Task: estimate the transition-state theory on HSE06-D3(BJ)//r2SCAN+rVV10 result for the reaction O-[C3H9Si]* + Ru(EtCp)2 → O-Ru(EtCp)* + [C3H9Si]EtCp (Ru(EtCp)2 = bis(ethylcyclopentadienyl)ruthenium) at a full inhibitor layer of (dimethylamino)trimethylsilane (bound by SiMe3(NMe2) + H* → SiC3H9* + C2H7N; 3.1 per nm²), less one molecule per cell, on OH-terminated monoclinic HfO2(-111) (2.3 terminal and 2.3 bridging OH nm⁻²) (lateral cell area 1.31 nm², under 10 Pa of gas) (remark: not checked against measurements; from a constrained structure, not a true saddle; the final products' energy is unknown; the reference layer relaxed to a lower form; with estimated vibrations).
Answer: base-10 logarithm of the per-site net rate in s⁻¹ at 150 °C, assuming no competing reactions -48.4, base-10 logarithm of the per-site net rate in s⁻¹ at 250 °C, assuming no competing reactions -39.4 and base-10 logarithm of the per-site net rate in s⁻¹ at 350 °C, assuming no competing reactions -33.2